Simulation summary

## YCuSe$_2$ in #156
GGA-PBEsol results
mean relative phonon linewidth at 300 K (BTE, PBEsol): 2.5 %
smallest eigenvalue of the κ$_{lat}$ tensor at T = 300 K (PBEsol): 3.44 W/mK
anisotropy factor of κ$_{lat}$ at T = 300 K (maximum/minimum, PBEsol functional): 1.4
lattice thermal conductivity along the most conductive direction at 300 K from the Boltzmann transport equation with PBEsol: 4.89 W/mK
phonon mean free path at 50% cumulative lattice thermal conductivity at 300 K (BTE, PBEsol): 58.9 nm
orientation-averaged κ$_{ph}$ at 300 K with all elements monoisotopic, from PBEsol Boltzmann transport: 4.43 W/mK